DFT results

cubic AuNi (Pm-3m) / DFT-r2SCAN / volume per atom: 13.9 Å³/atom